Computed values

Task: estimate the GGA-PBEsol result for Ca2Pt2Sn (Immm).
Answer: density of states N(E) averaged over approximately EF ± 0.2 eV 0.511 states/eV per atom, VRH shear modulus G 37.67 GPa, Hill-averaged Young's modulus 98.85 GPa, Poisson's ratio νH in the Hill approximation 0.312, longitudinal wave speed cL in a polycrystal 3.945 km/s and transverse sound velocity vt of the polycrystalline aggregate 2.062 km/s

Task: estimate the HSE03+SOC result for a (100)-oriented surface of orthorhombic NiBi (Cmcm) (7.4 Å slab).
Answer: density of states N(E) averaged over approximately EF ± 0.2 eV 0.560 states/eV per atom

Task: estimate the r²SCAN result for a (010)-oriented surface of monoclinic La2WMoC3 (Cm) (5.1 Å slab).
Answer: density of states N(E) averaged over approximately EF ± 0.2 eV 0.422 states/eV per atom

Task: estimate the HSE result for a (10-10) surface slab of AuPd2InSn2 (around 12 Å in thickness, indices relative to the ordered structure's axes, outermost Sn exchanged for Bi).
Answer: density of states N(E) averaged over approximately EF ± 0.2 eV 0.259 states/eV per atom

Q: What does GGA-PBEsol give for a (100)-oriented surface of monoclinic CoAu3Cu2Sn6 (C2/m) (13.0 Å slab)?
A: The density of states N(E) averaged over approximately EF ± 0.2 eV is 0.518 states/eV per atom.

Task: estimate the r²SCAN result for a (100) film of Co3PtNi2 (about 11 Å thick (on the ordered crystal's own axes), with Fe for the outermost Ni).
Answer: density of states N(E) averaged over approximately EF ± 0.2 eV 0.842 states/eV per atom, DOS spin polarization near EF -67.09 % and max. atomic spin moment ms 3.136 μB

Q: What does r²SCAN give for a (001) surface slab of Co2Pt (≈11 Å thick, Co → Rh substitution at the outermost Co sites) (remark: doubtful)?
A: The density of states N(E) averaged over approximately EF ± 0.2 eV is 0.964 states/eV per atom and the DOS spin polarization near EF is -65.76 %.

Task: estimate the HSE result for a (100)-oriented surface of tetragonal FePdP (P4/nmm) (10.8 Å slab).
Answer: density of states N(E) averaged over approximately EF ± 0.2 eV 0.190 states/eV per atom, DOS spin polarization near EF -0.44 % and max. atomic spin moment ms 2.808 μB

Task: estimate the DFT-LDA result for a (101)-oriented surface of tetragonal Zr2Ir (I4/mcm) (4.3 Å slab).
Answer: density of states N(E) averaged over approximately EF ± 0.2 eV 1.320 states/eV per atom

Task: estimate the GGA-PBEsol result for a (110)-oriented surface of tetragonal LaSb (P4/mmm) (14.6 Å slab) (remark: doubtful).
Answer: density of states N(E) averaged over approximately EF ± 0.2 eV 0.472 states/eV per atom

Task: estimate the HSE result for a (10-10)-oriented surface of hexagonal Mg3Y2Cu (P63/mmc) (10.2 Å slab).
Answer: density of states N(E) averaged over approximately EF ± 0.2 eV 0.664 states/eV per atom

Task: estimate the BLYP result for a (10-10)-oriented surface of rhombohedral Sc4RhCu2Ga (R-3m) (5.3 Å slab).
Answer: density of states N(E) averaged over approximately EF ± 0.2 eV 0.829 states/eV per atom

Q: What does HSE give for a (11-20)-oriented surface of rhombohedral NiAgAl3 (R3m) (7.1 Å slab) (remark: doubtful)?
A: The density of states N(E) averaged over approximately EF ± 0.2 eV is 0.321 states/eV per atom.

Q: What does WC give for a (10-11)-oriented surface of trigonal Mg6PtAg2 (P-3m1) (3.7 Å slab) (remark: doubtful)?
A: The density of states N(E) averaged over approximately EF ± 0.2 eV is 0.481 states/eV per atom.

Q: What does MS0 give for a (100)-oriented surface of orthorhombic MoCo3 (Pmmn) (8.0 Å slab) (remark: doubtful)?
A: The density of states N(E) averaged over approximately EF ± 0.2 eV is 0.632 states/eV per atom, the DOS spin polarization near EF is 1.89 % and the max. atomic spin moment ms is 1.533 μB.

Task: estimate the DFT-LDA result for a (11-20)-oriented surface of trigonal GePbC (P-3m1) (7.7 Å slab) (remark: doubtful).
Answer: density of states N(E) averaged over approximately EF ± 0.2 eV 0.513 states/eV per atom